Relaxed structures from a DFT study of interstitial O near the interface of amorphous ZrO2 on amorphous Al2O3

They can include metastable forms and reference structures, such as a clean host or a free molecule. Learned potentials proposed many of the starting structures, and made any amorphous part.

A periodic cell (Al52O159Zr40, charge +2), relaxed in r2SCAN:
251
Lattice="11 0 0 0 11 0 0 0 23.5601" pbc="T T T"
O 0.702 4.481 0.06
Zr 0.019 6.504 0.15
Zr 1.124 9.448 0.289
O 2.327 0.128 0.471
Zr 4.594 2.241 0.456
O 9.59 3.064 0.476
O 3.86 5.328 0.477
O 6.933 7.158 0.526
Zr 8.075 1.796 0.8
O 9.841 8.09 1.011
Zr 7.918 8.827 1.008
Zr 4.401 9.982 0.98
O 4.307 7.708 1.404
O 8.438 10.898 1.395
O 7.457 4.911 1.528
O 1.353 7.6 1.463
O 0.809 1.858 1.584
O 6.186 9.7 1.791
Zr 5.402 5.738 1.895
O 4.316 1.024 2.023
O 4.988 3.647 2.083
Zr 10.986 3.714 2.074
O 10.211 5.702 2.062
O 0.563 9.9 2.232
O 3.162 9.803 2.584
Zr 1.985 0.568 2.721
O 6.938 1.634 2.666
O 1.694 4.236 2.846
Zr 10.617 8.083 2.915
Zr 2.926 7.839 3.142
O 8.459 8.923 3.102
Zr 8.388 5.29 3.277
O 6.728 6.639 3.348
Zr 7.335 10.725 3.312
O 3.945 6.114 3.376
O 9.531 3.492 3.54
Zr 5.111 2.379 3.66
O 1.236 6.859 3.932
O 3.155 1.722 4.062
O 7.033 3.966 4.214
O 8.892 0.544 4.34
O 9.441 6.902 4.298
O 0.894 0.688 4.429
Zr 2.616 4.851 4.444
O 6.118 9.636 4.603
O 4.429 3.989 4.817
Zr 7.533 7.864 4.839
O 10.999 8.972 4.8
Zr 8.368 2.443 4.999
O 3.296 8.509 4.996
O 6.342 1.705 5.317
O 1.573 3.436 5.551
Zr 10.355 10.741 5.573
Zr 0.315 7.152 5.78
Zr 2.191 1.46 5.93
O 7.536 6.06 5.853
O 8.544 9.34 5.869
Zr 6.071 4.547 6.043
Zr 4.556 9.582 6.046
O 4.051 0.518 6.218
O 10.039 1.869 6.247
O 2.034 5.924 6.211
O 10.362 5.533 6.521
O 6.13 8.145 6.541
O 7.907 3.536 6.649
O 4.679 6.337 6.725
O 1.266 10.846 6.76
O 4.858 3.286 7.263
Zr 0.791 4.179 7.296
O 5.636 7.157 7.445
Zr 5.717 1.373 7.483
O 1.017 8.05 7.455
O 9.931 10.446 7.635
O 7.774 0.785 7.657
Zr 8.56 5.39 7.66
Zr 7.878 9.595 7.769
O 5.808 10.285 7.841
O 1.651 2.379 7.874
Zr 2.849 7.012 7.95
O 3.564 8.928 7.902
O 6.591 5.04 8.113
O 8.763 7.571 8.05
Zr 9.531 1.622 8.245
O 10.05 3.749 8.393
Zr 0.785 9.904 8.497
O 1.55 5.484 8.621
O 3.958 0.967 8.835
Zr 5.114 4.163 9.12
O 6.154 2.347 9.285
O 0.06 0.798 9.5
O 4.182 6.045 9.468
Zr 4.312 10.063 9.553
O 8.704 5.598 9.679
O 8.529 9.614 9.712
Zr 2.262 1.791 9.804
O 3.187 3.67 9.86
O 2.204 10.449 9.903
Zr 9.458 7.538 10.027
O 8.962 2.196 10.132
O 2.366 7.457 10.115
O 5.856 8.52 10.108
O 0.111 8.742 10.068
Zr 2.096 5.361 10.582
O 0.811 3.715 10.657
Zr 9.64 4.057 10.671
O 5.818 10.966 10.676
O 5.625 4.025 11.148
O 10.741 6.117 11.124
Zr 4.595 7.273 11.095
Zr 5.694 1.882 11.221
Zr 7.278 9.702 11.284
O 3.745 1.586 11.431
Zr 10.18 0.854 11.474
O 3.73 9.091 11.464
Zr 1.599 8.987 11.598
O 8.438 7.912 11.67
O 1.315 1.442 11.763
O 8.173 0.446 11.998
O 8.293 4.46 12.202
O 3.267 6.011 12.188
O 6.225 6.563 12.235
O 10.207 2.714 12.312
Al 6.57 4.822 12.344
O 10.974 10.124 12.306
Al 0.915 3.161 12.387
Al 2.779 1.225 12.908
Al 10.819 6.306 12.903
O 6.495 2.173 13.045
O 1.183 7.491 13.025
O 0.759 4.805 13.188
Al 7.572 7.377 13.186
O 6.952 9.132 13.235
O 2.148 10.471 13.397
O 2.276 2.908 13.539
Al 8.133 1.379 13.601
O 9.149 6.344 13.713
O 4.302 0.635 13.798
Al 2.788 6.623 13.826
O 9.828 0.74 13.886
O 6.655 4.64 14.102
Al 0.343 10.692 14.075
Al 8.446 4.576 14.193
O 3.599 8.208 14.155
Al 3.621 10.026 14.439
Al 5.633 1.537 14.467
O 8.684 2.846 14.518
O 4.407 5.863 14.648
O 7.047 0.49 14.794
Al 1.569 4.105 14.84
O 6.797 7.318 14.935
Al 6.871 9.722 14.905
O 0.891 1.216 15.058
Al 10.264 2.139 15.11
Al 4.937 7.532 15.197
Al 5.409 4.612 15.335
O 1.973 5.852 15.256
O 10.85 9.651 15.407
O 10.866 3.863 15.476
O 5.201 9.503 15.489
O 5.216 2.806 15.625
O 8.256 9.18 15.852
O 3.11 10.839 15.949
O 8.453 5.228 15.988
Al 8.233 7.311 16.101
Al 2.204 1.355 16.222
O 2.408 3.206 16.168
O 10.006 7.086 16.39
O 9.696 1.234 16.526
Al 10.268 5.202 16.62
Al 9.349 10.432 16.554
Al 0.074 8.46 16.69
O 4.309 7.327 16.848
Al 2.293 6.267 17
O 5.859 4.901 17.075
Al 4.35 10.303 17.192
O 1.642 7.929 17.344
Al 5.521 2.385 17.385
Al 7.647 4.685 17.522
O 5.347 0.7 17.56
O 7.259 2.863 17.569
O 0.734 5.522 17.559
O 7.365 7.142 17.672
O 8.039 0.002 17.799
Al 8.543 1.678 17.751
O 10.354 9.683 17.826
O 2.466 1.55 17.932
Al 2.518 3.393 17.961
Al 5.615 7.601 17.985
O 9.579 4.384 18.115
O 3.183 5.175 18.097
O 5.513 9.315 18.202
O 2.967 10.078 18.392
O 4.381 3.145 18.587
Al 4.889 4.962 18.629
Al 6.84 10.287 18.837
Al 2.123 8.667 18.878
O 1.142 3.547 19.128
Al 0.134 5.053 19.223
O 9.146 2.053 19.338
O 7.609 5.13 19.277
O 5.313 6.568 19.346
Al 2.651 0.511 19.435
Al 8.02 6.985 19.439
Al 10.665 10.365 19.427
O 7.635 8.876 19.646
O 0.824 0.624 19.719
O 9.743 6.878 19.658
Al 8.791 3.832 19.773
O 0.683 8.992 19.868
O 1.093 6.218 20.241
O 3.034 7.903 20.158
O 6.673 0.424 20.274
Al 0.94 2.295 20.354
O 5.315 4.404 20.423
O 2.698 1.992 20.48
Al 3.934 3.2 20.568
Al 0.002 7.561 20.619
O 9.419 10.769 20.586
Al 8.243 1.264 20.706
O 10.232 4.238 20.726
O 3.719 10.64 20.759
Al 2.683 6.295 20.999
O 7.813 3.019 21.055
Al 5.768 6.05 21.098
O 7.277 6.989 21.164
O 2.955 4.523 21.346
Al 7.211 8.73 21.338
Al 3.953 8.898 21.327
Al 5.249 0.301 21.442
O 5.018 2.212 21.601
O 5.632 9.377 21.708
Al 6.338 3.436 21.817
O 4.379 6.927 21.867
O 0.388 2.372 22.061
O 0.091 8.073 22.34
Al 9.463 10.608 22.331
O 8.405 0.997 22.5
Al 10.307 3.828 22.503
O 6.396 5.047 22.516
O 8.332 9.272 22.592
O 2.022 6.38 22.744
O 9.386 5.493 22.917
O 3.133 8.864 23.022
Al 2.49 4.526 23.109
O 0.017 10.922 23.052
O 5.108 0.364 23.241
Al 1.248 1.495 23.41
O 2.726 2.755 23.438
O 6.525 2.715 23.521
Al 7.714 5.688 23.462
Al 3.543 7.051 23.475

A periodic cell (Al52O159Zr40, charge +1, net moment 1 μB), relaxed in r2SCAN:
251
Lattice="11 0 0 0 11 0 0 0 23.5601" pbc="T T T"
O 0.743 4.486 0.084
Zr 0.061 6.514 0.161
Zr 1.147 9.454 0.287
Zr 4.619 2.215 0.417
O 2.342 0.13 0.459
O 9.621 3.064 0.491
O 3.902 5.322 0.461
O 6.99 7.14 0.479
Zr 8.111 1.794 0.795
O 9.92 8.132 0.979
Zr 7.968 8.792 0.982
Zr 4.439 9.966 0.987
O 8.512 10.888 1.335
O 4.36 7.703 1.401
O 1.396 7.612 1.467
O 0.857 1.889 1.599
O 7.497 4.901 1.551
O 6.25 9.691 1.739
Zr 5.445 5.703 1.893
O 4.343 0.988 1.975
O 5.024 3.587 2.029
Zr 0.05 3.753 2.122
O 10.254 5.747 2.076
O 0.577 9.936 2.213
O 3.17 9.78 2.567
Zr 1.997 0.544 2.728
O 6.986 1.587 2.661
Zr 10.675 8.103 2.909
O 1.708 4.256 2.978
O 8.53 8.903 3.065
Zr 3.005 7.829 3.178
Zr 8.41 5.343 3.341
O 3.975 6.058 3.319
O 6.769 6.686 3.303
Zr 7.436 10.681 3.268
Zr 5.13 2.289 3.598
O 9.618 3.535 3.592
O 1.3 6.899 3.978
O 3.238 1.551 4.088
O 7.125 3.924 4.136
O 9.523 6.944 4.327
O 8.932 0.573 4.357
O 0.928 0.709 4.449
O 6.173 9.735 4.541
Zr 2.691 4.901 4.564
O 4.456 3.861 4.687
O 0.099 9.007 4.762
Zr 7.532 7.899 4.9
Zr 8.461 2.453 4.999
O 3.518 8.443 4.997
O 6.317 1.915 5.393
O 1.74 3.398 5.611
Zr 10.408 10.734 5.58
O 7.6 5.96 5.683
Zr 0.214 7.136 5.761
O 8.709 9.341 5.801
Zr 6.123 4.347 5.935
O 4.491 5.904 5.929
Zr 2.282 1.393 5.957
Zr 4.761 9.431 6.184
O 4.126 0.403 6.284
O 10.105 1.925 6.266
O 1.881 5.925 6.286
O 10.312 5.441 6.464
O 6.468 8.311 6.614
O 7.964 3.499 6.699
O 1.284 10.824 6.785
O 4.419 6.636 7.008
O 4.805 3.293 7.253
Zr 0.763 4.142 7.275
O 7.734 0.777 7.549
Zr 5.681 1.368 7.484
O 0.873 8.114 7.458
Zr 8.525 5.403 7.607
O 9.898 10.519 7.639
Zr 7.845 9.546 7.671
O 1.64 2.347 7.906
O 6.474 5.205 7.904
O 8.878 7.516 7.972
O 3.554 8.909 8.002
O 5.799 10.307 7.985
Zr 2.564 7.109 8.066
Zr 9.439 1.659 8.222
O 10.035 3.764 8.436
Zr 0.687 9.989 8.541
O 1.425 5.439 8.681
O 3.957 1.007 8.914
Zr 5.128 4.248 9.049
O 6.16 2.417 9.249
O 10.998 0.836 9.512
O 4.114 6.053 9.523
O 8.438 9.523 9.648
Zr 4.276 10.086 9.599
O 8.575 5.577 9.655
Zr 2.216 1.809 9.827
O 3.224 3.664 9.817
O 2.148 10.491 9.928
Zr 9.408 7.51 10
O 8.902 2.205 10.127
O 0.047 8.756 10.076
O 2.241 7.423 10.164
O 5.796 8.531 10.169
Zr 9.603 4.078 10.644
Zr 2.139 5.287 10.582
O 0.836 3.683 10.68
O 5.768 10.992 10.771
O 5.608 4.087 11.102
O 10.634 6.091 11.128
Zr 4.554 7.276 11.126
Zr 5.595 1.941 11.156
Zr 7.252 9.701 11.262
Zr 10.144 0.873 11.471
O 3.667 1.639 11.478
O 3.647 9.08 11.472
Zr 1.528 8.982 11.612
O 8.4 7.906 11.66
O 1.247 1.433 11.815
O 8.179 0.418 11.993
O 8.263 4.484 12.2
O 3.224 6.003 12.22
O 10.148 2.741 12.294
Al 6.544 4.841 12.326
O 6.182 6.579 12.253
O 10.919 10.121 12.315
Al 0.859 3.164 12.412
Al 2.716 1.232 12.941
Al 10.763 6.302 12.897
O 6.446 2.161 12.982
O 1.125 7.486 13.039
O 0.694 4.806 13.208
Al 7.539 7.392 13.181
O 6.923 9.137 13.228
O 2.101 10.461 13.407
Al 8.098 1.387 13.568
O 2.23 2.929 13.554
O 9.103 6.362 13.727
O 4.235 0.649 13.83
Al 2.74 6.628 13.839
O 9.801 0.761 13.885
O 6.619 4.642 14.086
Al 0.305 10.696 14.069
Al 8.409 4.583 14.176
O 3.557 8.209 14.169
Al 5.596 1.551 14.43
Al 3.573 10.025 14.445
O 8.644 2.852 14.505
O 4.37 5.872 14.665
O 7.01 0.506 14.763
Al 1.534 4.103 14.852
O 6.764 7.318 14.936
Al 6.843 9.739 14.89
O 0.866 1.217 15.056
Al 10.227 2.142 15.105
Al 4.909 7.54 15.2
Al 5.385 4.623 15.326
O 1.937 5.848 15.266
O 10.817 9.655 15.407
O 10.837 3.853 15.491
O 5.174 9.511 15.481
O 5.196 2.822 15.597
O 8.229 9.184 15.834
O 8.431 5.226 15.981
O 3.054 10.805 15.963
Al 8.213 7.309 16.081
Al 2.177 1.342 16.227
O 2.382 3.198 16.175
O 9.986 7.088 16.39
O 9.671 1.23 16.516
Al 9.332 10.428 16.541
Al 10.245 5.199 16.622
Al 0.056 8.462 16.69
O 4.302 7.348 16.859
Al 2.26 6.259 17.005
O 5.843 4.898 17.068
Al 4.34 10.295 17.178
O 1.626 7.928 17.34
Al 5.498 2.394 17.355
O 5.298 0.718 17.499
Al 7.631 4.672 17.513
O 7.239 2.856 17.556
O 0.708 5.523 17.567
Al 8.521 1.672 17.741
O 7.362 7.142 17.665
O 10.337 9.689 17.822
O 8.015 10.997 17.777
O 2.447 1.541 17.935
Al 2.506 3.384 17.965
Al 5.616 7.606 17.987
O 9.563 4.365 18.104
O 3.168 5.174 18.088
O 5.527 9.325 18.2
O 2.974 10.068 18.397
O 4.369 3.148 18.577
Al 4.875 4.965 18.622
Al 6.873 10.253 18.847
Al 2.127 8.658 18.873
O 1.133 3.547 19.132
Al 0.121 5.058 19.235
O 9.152 2.037 19.317
O 7.609 5.122 19.263
O 5.308 6.564 19.34
Al 2.655 0.503 19.437
Al 8.041 6.965 19.42
Al 10.668 10.363 19.425
O 9.77 6.835 19.642
O 7.687 8.861 19.632
O 0.831 0.616 19.732
Al 8.793 3.818 19.76
O 0.677 8.978 19.846
O 1.109 6.205 20.247
O 3.035 7.899 20.159
O 6.686 0.413 20.253
Al 0.948 2.293 20.36
O 5.321 4.399 20.417
O 2.706 1.991 20.471
Al 3.942 3.196 20.564
Al 0.015 7.547 20.614
O 9.428 10.765 20.584
Al 8.255 1.255 20.692
O 10.226 4.221 20.73
O 3.725 10.635 20.755
O 7.801 3 21.012
Al 2.7 6.293 21.006
Al 5.79 6.039 21.092
O 7.296 6.977 21.128
O 2.967 4.52 21.341
Al 7.241 8.711 21.323
Al 3.969 8.89 21.323
Al 5.266 0.282 21.421
O 5.028 2.201 21.586
O 5.657 9.361 21.649
Al 6.352 3.424 21.805
O 4.402 6.92 21.86
O 0.414 2.382 22.069
O 0.126 8.062 22.321
Al 9.477 10.616 22.339
O 8.43 1.012 22.48
Al 10.338 3.832 22.524
O 6.444 5.034 22.501
O 8.358 9.264 22.566
O 2.056 6.38 22.75
O 9.428 5.488 22.923
O 3.171 8.86 23.02
O 0.041 10.927 23.036
Al 2.523 4.526 23.111
O 5.134 0.331 23.211
Al 1.268 1.504 23.423
O 2.752 2.754 23.423
O 6.556 2.695 23.495
Al 7.757 5.643 23.484
Al 3.581 7.049 23.481

A periodic cell (Al52O159Zr40, charge -2), relaxed in r2SCAN:
251
Lattice="11 0 0 0 11 0 0 0 23.5601" pbc="T T T"
O 0.53 4.544 0.05
Zr 10.949 6.68 0.031
Al 1.135 1.528 0.069
O 6.394 2.373 0.103
Al 3.177 6.939 0.129
Zr 5.168 9.148 0.363
O 9.217 3.395 0.458
Zr 4.357 1.766 0.743
O 3.467 5.212 0.663
Zr 1.588 9.532 0.752
Zr 8.119 1.822 0.88
O 2.426 0.497 1.042
O 4.729 7.279 1.123
O 1.65 7.494 1.13
O 10.335 8.496 1.052
Zr 8.319 8.945 1.137
O 0.181 2.026 1.461
O 8.419 10.899 1.52
O 7.126 5.419 1.656
O 3.653 9.456 1.88
O 4.902 3.358 1.972
Zr 10.856 3.847 2.02
O 6.345 9.381 1.962
Zr 4.951 5.385 2.128
O 9.985 6.048 2.055
O 4.746 0.834 2.456
O 1.101 9.718 2.658
O 7.27 1.81 2.805
O 1.571 4.316 2.812
Zr 10.815 8.029 3.102
Zr 2.819 0.049 3.207
O 8.658 8.927 3.178
O 3.622 6.659 3.281
Zr 4.706 8.349 3.296
Zr 8.262 5.494 3.418
O 9.46 3.804 3.574
Zr 7.581 10.828 3.578
O 6.367 6.875 3.699
Zr 5.365 2.504 3.856
O 9.322 0.777 4.095
O 4.443 4.565 4.127
O 0.948 6.752 4.081
O 3.503 1.782 4.26
O 6.958 4.007 4.276
Zr 2.382 5.274 4.298
O 9.415 6.994 4.442
O 1.3 0.697 4.487
O 6.14 9.448 4.526
O 3.613 9.643 4.499
Zr 8.533 2.529 4.934
Zr 7.657 8.011 5.038
O 10.986 8.98 5.009
O 6.777 1.242 5.136
Zr 10.639 10.92 5.477
O 1.904 3.594 5.556
O 8.508 9.887 5.583
O 7.65 5.959 5.658
Zr 5.668 5.175 5.813
Zr 2.448 1.598 6.011
O 4.393 7.399 6.019
O 5.272 3.127 6.109
Zr 0.084 7.203 6.075
O 10.278 1.942 6.159
O 1.857 6.067 6.223
O 10.428 5.238 6.308
Zr 4.848 9.435 6.351
O 4.206 0.531 6.456
O 8.236 3.327 6.788
O 6.759 8.391 6.823
O 1.425 0.014 6.852
Zr 5.868 1.54 7.251
Zr 1.03 4.316 7.257
O 4.045 5.135 7.258
Zr 8.659 5.247 7.464
O 1.274 8.201 7.463
O 9.496 7.375 7.639
Zr 7.961 9.873 7.6
O 10.037 10.546 7.551
O 7.855 0.927 7.717
O 6.566 5.282 7.74
Zr 3.096 7 7.668
O 1.813 2.504 7.913
O 5.914 10.456 7.905
Zr 9.611 1.85 8.114
O 3.757 8.959 8.088
Zr 0.844 9.963 8.444
O 10.27 3.87 8.456
O 1.633 5.695 8.658
O 6.015 2.752 8.894
Zr 5.1 4.609 8.938
O 4.088 1.192 9.118
O 0.078 0.961 9.465
O 8.633 5.636 9.51
O 8.458 9.367 9.508
O 4.209 6.37 9.599
Zr 4.361 10.213 9.644
O 3.335 3.78 9.837
Zr 2.239 1.897 9.85
Zr 9.531 7.514 9.885
O 2.215 10.578 9.877
O 8.917 2.328 10.025
O 0.118 8.799 10.045
O 5.762 8.657 10.288
O 5.962 0.169 10.649
Zr 9.634 4.139 10.596
Zr 2.199 5.411 10.567
O 2.341 7.524 10.615
O 0.927 3.761 10.692
Zr 5.447 2.111 10.828
O 5.7 4.211 10.96
O 10.681 6.141 11.109
Zr 7.329 9.714 11.184
Zr 4.444 7.492 11.336
Zr 10.196 0.917 11.369
O 3.637 1.75 11.546
O 8.481 7.904 11.575
Zr 1.558 9.084 11.646
O 3.7 9.396 11.56
O 1.241 1.463 11.809
O 8.276 0.415 11.884
O 8.275 4.571 12.143
O 10.143 2.775 12.211
Al 6.546 4.923 12.251
O 3.296 5.89 12.301
O 6.188 6.66 12.259
O 10.874 10.165 12.297
Al 0.845 3.216 12.404
O 6.384 2.151 12.751
Al 10.782 6.342 12.895
Al 2.679 1.253 12.96
Al 7.601 7.425 13.119
O 1.133 7.508 13.134
O 0.627 4.811 13.244
O 7.017 9.172 13.169
Al 8.065 1.431 13.412
O 2.039 10.49 13.435
O 2.141 2.902 13.608
O 9.111 6.389 13.709
O 4.162 0.676 13.862
O 9.752 0.796 13.871
Al 2.732 6.592 13.864
O 6.59 4.667 14.006
O 3.622 8.199 14.043
Al 8.383 4.61 14.105
Al 0.223 10.709 14.065
Al 5.572 1.616 14.248
O 8.589 2.874 14.411
Al 3.556 10.031 14.417
O 6.975 0.563 14.621
O 4.355 5.925 14.753
Al 6.851 9.807 14.814
Al 1.462 4.038 14.89
O 6.784 7.333 14.899
O 0.77 1.165 15.146
Al 10.12 2.107 15.122
Al 4.949 7.587 15.188
Al 5.393 4.65 15.285
O 1.914 5.771 15.275
O 5.193 9.537 15.399
O 10.737 9.626 15.377
O 5.175 2.86 15.467
O 10.759 3.797 15.492
O 8.165 9.223 15.844
O 8.362 5.194 15.957
O 2.979 10.668 15.969
Al 8.16 7.33 16.099
O 2.315 3.12 16.212
Al 2.14 1.236 16.25
O 9.933 7.058 16.372
O 9.497 1.204 16.528
Al 10.127 5.125 16.608
Al 0.016 8.429 16.639
Al 9.277 10.405 16.586
O 4.377 7.566 16.861
O 5.821 4.884 17.036
Al 2.091 6.125 17.017
Al 5.394 2.366 17.227
Al 4.365 10.187 17.157
O 5.168 0.709 17.298
O 1.572 7.829 17.283
O 7.136 2.756 17.499
Al 7.592 4.532 17.473
O 0.595 5.374 17.542
O 7.358 7.203 17.706
Al 8.394 1.586 17.824
O 10.349 9.668 17.803
O 2.401 1.445 17.956
Al 2.465 3.291 17.999
Al 5.633 7.653 18.044
O 8.015 10.881 17.955
O 9.45 4.216 18.058
O 3.121 5.158 18.072
O 5.612 9.374 18.34
O 2.987 9.966 18.389
O 4.32 3.113 18.496
Al 4.847 4.935 18.606
Al 2.126 8.548 18.811
Al 7.022 10.068 19.138
O 1.07 3.433 19.183
Al 0.001 4.93 19.217
O 7.496 5.005 19.204
O 5.316 6.539 19.333
Al 2.683 0.399 19.436
O 8.98 2.013 19.4
O 9.711 6.641 19.442
Al 10.705 10.286 19.429
Al 7.963 6.833 19.457
O 0.877 0.511 19.799
Al 8.634 3.757 19.833
O 0.66 8.849 19.761
O 7.757 8.682 19.939
O 1.081 6.104 20.091
O 3.022 7.776 20.08
O 5.202 4.365 20.384
Al 10.921 7.395 20.424
O 6.744 0.291 20.469
O 2.745 1.882 20.474
Al 0.988 2.196 20.462
Al 3.928 3.138 20.621
O 9.518 10.754 20.608
O 10.07 4.253 20.733
O 3.819 10.492 20.726
Al 8.296 1.203 20.871
Al 2.63 6.173 20.972
Al 5.664 5.919 21.142
O 7.729 2.961 21.199
O 7.268 6.697 21.165
Al 3.961 8.697 21.273
O 2.854 4.38 21.367
Al 5.224 0.289 21.476
O 5.012 2.12 21.602
Al 7.386 8.395 21.723
O 5.68 9.072 21.809
O 4.252 6.753 21.865
O 0.318 2.398 22.109
Al 6.299 3.27 22.113
O 10.686 7.878 22.06
Al 9.793 10.601 22.353
Al 10.134 3.918 22.527
O 8.762 1.033 22.603
O 1.865 6.3 22.584
O 6.245 4.941 22.661
O 8.504 9.444 22.674
O 9.229 5.629 22.942
O 3.207 8.768 22.954
Al 2.314 4.402 23.112
O 0.387 10.819 23.119
O 5.07 0.1 23.252
O 2.627 2.676 23.512
Al 7.546 5.842 23.486
O 7.153 7.631 23.541
